Computed values

PBEsol on rescaled r2SCAN geometries gives a free-standing (100) slab, 1.68 nm thick, of orthorhombic PdSi [Pnma] (24 atomic layers, both faces Si-terminated and cut 0.97 Å above the next Pd layer, 300 K, current along [010]) (remark: not checked against measurements) a width-normalized ballistic conductance of 9.08 G₀/nm, a ballistic conductance per unit area of 0.422 ×10¹⁵ S/m², a ratio of ballistic conductance per cross-sectional area to that of the bulk of 0.846 and a conductivity relative to bulk at the same constant relaxation time of 0.543.
RPBE on r2SCAN geometries gives vacancy-assisted Mo migration in cubic RuAl [Pm-3m] (starting from Mo on Ru's site and a vacancy of Ru, whose lowest pair has Mo moved to Al's site, rich limits set by the pure elements or spontaneous vacancies, ignoring other compounds) (remark: the same calculation in r2SCAN missed its lab check; an upper bound; diffusion in real samples may be far faster) an activation energy of diffusion with equilibrium vacancies, Ru-rich of 3.65 eV and an activation energy of diffusion with equilibrium vacancies, Al-rich of 2.38 eV.
ωB97M(2) with measured sublimation enthalpies and rev-vdW-DF2's formation energy of the solid gives the reaction 5 Ti(CH3)2Cp2(g) + 9 SiH2Cl2(g) → Ti5Si3(s) + 10 CpH(g) + 6 SiHCl3(g) + 10/3 CH3CH2CH3(g) + 8/3 H2(g) (remark: the same calculation in ωB97M-V missed its lab check) an enthalpy of reaction at 298 K of 0.30 eV.
DFT (PBEsol) gives sphalerite-structure AlN:(In,Y) with 12.5 at.% In and 12.5 at.% Y relative to all cations (stress-free, one quasi-random Al36In6Y6N48 cell) (remark: not checked against measurements) a relative energy with respect to the wurtzite phase of 52.6 meV per formula unit.
hybrid DFT (HSE06) predicts that a complex of a B substitutional on Si and a P substitutional on Si in zircon-type HfSiO4 (charge -1, spin 1/2, about C1 symmetry, nucleus: Hf with 8 O at 2.11 to 2.27 Å, 3.48 Å from the atom with the most spin) (remark: this charge is never the stable one; the isotropic part lacks core polarization) has a ¹⁷⁷Hf Fermi contact hyperfine interaction of -6.80 MHz and a ¹⁷⁷Hf anisotropic hyperfine parameter b (A∥ = a + 2b) of 0.32 MHz.
optB88-vdW//rev-vdW-DF2 predicts that N_ad on Cp/Rh(111) with a Cp surface density of 1.9 nm⁻² (1.57 nm² cell) (remark: the same calculation in rev-vdW-DF2 missed its lab check on clean surfaces; the clean surface's cell may differ in width) has a weakening of adsorption relative to the clean surface (positive if weaker) of 0.00 eV.
PBEsol on HSE06 geometries predicts that a complex of a Nb substitutional on Hf and F in an interstitial position in monoclinic HfO2 (charge -2, spin 1, about C1 symmetry, nucleus: O with 2 Hf at 2.00 to 2.01 Å and 1 Nb at 2.09 Å, 2.09 Å from the atom with the most spin) has a ¹⁷O hyperfine coupling (A_xx + A_yy + A_zz)/3 of 3.65 MHz, an electron–nuclear dipolar coupling constant T for ¹⁷O (A∥ = A_iso + 2T) of 1.34 MHz and a N↑ − N↓ in the atom's Voronoi cell of 0.068 electrons.
DD-PBE0 on HSE06 geometries gives a complex of a C substitutional on O and a N substitutional on O in ordered Hf0.5Zr0.5O2 [Pc] (polar orthorhombic phase, Hf and Zr in alternate (001) planes, charge 0, spin 1/2, on the O site with 2 Hf and 2 Zr at a mean 2.19 Å and the O site with 2 Hf and 2 Zr at a mean 2.19 Å, about C1 symmetry, nucleus: N with 1 C at 1.43 Å, 2 Zr at 2.15 to 2.17 Å and 2 Hf at 2.41 to 2.56 Å, part of the defect, 1.43 Å from the atom with the most spin) a ¹⁴N Fermi contact hyperfine constant of 2.73 MHz, a ¹⁴N dipolar HFCC A_dip (A∥ = A_iso + 2A_dip) of 7.97 MHz and a N↑ − N↓ in the atom's Voronoi cell of 0.164 electrons.
hybrid DFT (HSE06) gives a complex of a Si substitutional on As and a Ga monovacancy in zinc-blende GaAs (in its lowest form at each charge) (remark: the pair may not be bound) a relaxation volume of the defect with charge -3, electron chemical potential at the VBM of -13.0 Å^3, a ΔV_rel (q = -3, E_F = E_C) of -69.3 Å^3, a rate of change of the formation energy with equibiaxial tensile strain in (001), charge -3, Fermi level at the top of the valence band of 67 meV/%, a strain derivative of the defect formation energy for uniaxial stress along [110] (tensile strain positive), charge state -3, E_F at the VBM, minimum over defect orientations of 13 meV/% and a formation energy change per unit tensile strain under [110] uniaxial stress, highest value over orientations, q = -3, E_F at the valence band maximum of 53 meV/%.
HSE06 ΔSCF on r2SCAN geometries gives an O atom (neighbours Ga at 1.81 Å (which has 4 O), Zn at 1.94 Å (4 O), In at 2.01 Å (5 O)) in amorphous mixed oxide of indium, gallium and zinc in the atomic proportions 1:4:1 (defect-free, quenched sample 3) (remark: not checked against measurements; a learned potential made the glass) a XPS chemical shift ΔE_b of the O 1s level relative to its mean in the defect-free film of -0.51 eV.
optB86b-vdW predicts that the HfSSe-on-GaSe heterobilayer in the AbbA BcA stacking, HfSSe planes S-Hf-Se bottom to top (sites lettered from the bottom, anions in capitals, strained to a common lattice) (remark: not checked against measurements) has an electrostatic potential jump from the vacuum below to the vacuum above of -49.8 mV, an interlayer shear mode frequency in the rigid-layer approximation of 13.5 cm^-1 and a layer-breathing mode (LBM) frequency for rigid layers of 27.5 cm^-1.
r2SCAN+rVV10 on rev-vdW-DF2 geometries predicts that an ordered monolayer of the amine C6H7N (R-NH2 → RNH2*, R = phenyl) on clean ruthenium (10-10) surface (4.36 molecules per nm², 2 per cell) (remark: this kind of calculation missed its lab check; such changes were mostly too negative) has a Φ_coated − Φ_uncoated of -2.18 eV.
harmonic transition-state theory on RPBE//rev-vdW-DF2 predicts that I loss from AlI3* to give AlI2* and I* on the Al-terminated (001) facet of θ-CuAl2 already covered by 8.2 Cl adatoms per nm² (1.46 nm² cell) (remark: the surface itself rearranges; the layer rearranges into a higher form than its reference, and a lower one may exist; any barrier to entering the layer is left out; may be too fast, as any rise to the separated fragments isn't counted) has a log10 of the unblocked reaction probability per gas-surface encounter at 300 °C (no blocking by the layer) of -17.3.
ωB97M-V/SMD//B3LYP-D4 predicts that the aqueous cleavage of the Si-H bond of Si(OSiH3)(SiH3)2-H (a cluster model of silicon's native oxide) by F⁻ with NH4⁺ (3 further explicit waters, etchant at 1 mol/L, its parts already together, associative path) (remark: this method missed its lab check) has a G(reactant complex) − G(separated reactants) at 25 °C of 14.8 kJ/mol, a free energy ΔG of the reaction intermediate referenced to infinitely separated reactants (adduct, 25 °C) of 26.6 kJ/mol, a G(TS2) − G(separated reactants) for the Si–H bond-breaking and H-transfer step at 25 °C of 75.0 kJ/mol and a ΔG of the product complex vs. separated reactants (25 °C) of -49.1 kJ/mol.
DFT (r2SCAN) gives an O atom (neighbours Ga at 1.85 Å (which has 4 O), Zn at 1.94 Å (4 O), In at 2.14 Å (6 O)) in amorphous mixed oxide of indium, gallium and zinc in the atomic proportions 5:1:6 (defect-free, quenched sample 7) (remark: not checked against measurements; a learned potential made the glass) an initial-state contribution to the O 1s binding energy shift from the average over O atoms in the defect-free film of -0.10 eV.
ωB97M-V/SMD//B3LYP-D4 gives WO3 etching by aqueous HF2⁻ plus NH4⁺ (cluster WO2(OH)-OWO2OH, W-O bond broken) (3 further explicit waters, etchant at 1 mol/L, its parts already together, a path on which the metal first binds the new group) (remark: this method missed its lab check; the vibrations don't confirm a saddle; the metal has fewer neighbors than in many solids, so may react far more easily than its film; the metal may hold too few waters; ωB97M-V's barriers on metals are below measured ones; forms with a further bridge, which can be much lower, were left out) a largest free energy barrier at 25 °C measured from the reactants or any preceding minimum of 55.2 kJ/mol and a log10 of the pseudo-first-order Eyring rate constant per bond in s⁻¹ at 25 °C and 1 mol/L preassociated etchant of 3.1.
DFT (PBEsol) gives the band of the antisymmetric Al-N stretch of NH bonded to three Al (9 modes per cell) on AlN(10-10), with one OH on each top Al and one H on each top N (0.9 nm² cell) (remark: not checked against measurements; rough, from few k-points) an IR intensity per cell summed over both in-plane directions of 2000 km/mol.
HSE06//r2SCAN+rVV10 gives H-passivated Si(111) slab, one H per top Si atom, with 3.5 HCl per square nanometre adsorbed on it (1.15 nm² cell) (remark: a rebuilt layer, which a real surface needn't reach; r2SCAN+rVV10 missed its lab check on level shifts) a highest occupied energy level in the top half of the slab with respect to vacuum of -5.70 eV and a conduction band edge of the slab's upper half on the absolute (vacuum) scale of -3.86 eV.
r2SCAN+rVV10 predicts that HNMe2 adsorbed on diamond(111), with one H on each top C atom (coverage 1.14 per nm², intact) (remark: not checked against measurements) has a binding energy to the surface (negative if bound) of -0.29 eV.
HSE06 ΔSCF gives a Si atom (bonded to 4 C at 1.87 to 1.95 Å; 3.0 Å from the defect's centre; 3.8 Å into the 4H-SiC from the interface) at a Si vacancy (charge -1; spin moment 1 μB; 2.2 Å into the 4H-SiC from the interface) in a stack of 4H-SiC(11-20)/SiO2 interface structure (remark: atoms' shifts narrowly missed their lab check; one small model of the interface; the mean of any spin-split line; includes a wider rearrangement of the stack; atoms move off their sites; the frozen core made Si's shifts 12% too large in test molecules) a Si 2p BE shift vs. the same atom without the defect of -0.32 eV.
a mean-field microkinetic model on RPBE//rev-vdW-DF2 (worse than guessing on published processes) gives the thermal Ni(tmeda)Cl2/CH3CH2OH ALD process for Ni on Ni(111) (doses: 10 Pa for 2 s then 100 Pa for 10 s, with 5 s purges, tmeda: tetramethylethylenediamine) (remark: this model missed its lab check; the model has no sink for the precursor's carbon, so any that stays limits growth; the precursor may be bound too weakly, as this method favours another spin; unlimited, CVD-like growth from an endless supply of gas, with solid C favoured) a net number of Ni atoms deposited per unit area per cycle at 400 °C of 1.3 atoms/nm².
DFT (r2SCAN) predicts that an O atom (bonded to 2 Ga and 1 Zn; 3.12 Å from the defect) at an O vacancy with one H 2.2 Å away (charge -1; as H on metal; the missing O was bonded to 1 Ga and 2 Zn; the metals nearest to the vacant site are Zn at 1.6 Å, Ga at 1.7 Å, Zn at 1.7 Å, Zn at 2.7 Å and Zn at 3.3 Å) in amorphous InGaZnO4 (remark: not checked against measurements; a learned potential made the glass; it may ionize in a larger cell; metals trap two of the electrons, and in HSE06 such forms are almost never as stable as charge +1; without the cell's charged background, about 0.2 eV higher per unit of positive charge; with the core hole its sign may differ) has an initial-state contribution to the O 1s binding energy shift from the average over O atoms in the defect-free film of -0.05 eV and a change in the atom's initial-state O 1s binding energy on introducing the defect of 0.06 eV.
HSE06 ΔSCF on r2SCAN+rVV10 geometries gives a C atom (bonded to 3 C and Sc; one of 2 alike) of intact adsorbed Sc(MeCp)3 on α-cristobalite SiO2(101) slab with single (Q3) silanols at a coverage of 4.9 nm⁻² (coverage 0.61 per nm²) (remark: not checked against measurements; partly dissociated, with a bond stretched by over 18%) a core-level C 1s binding-energy shift (relative to C bonded to 3 C and Sc in gaseous Sc(MeCp)3) of -0.29 eV.
r2SCAN ΔSCF predicts that a Se antisite on the Zn site in sphalerite ZnSe (charge +2, atom: Zn with 4 Se at 2.43 to 2.55 Å, 4.1 Å from the defect) (remark: such values missed their lab check, which had only other elements) has a Zn 2p core-level shift relative to the perfect crystal of 0.71 eV, an initial-state term of ΔE_B(Zn 2p) (defective minus perfect crystal) of 0.77 eV and a final-state contribution to the Zn 2p core-level shift relative to the perfect crystal of -0.06 eV.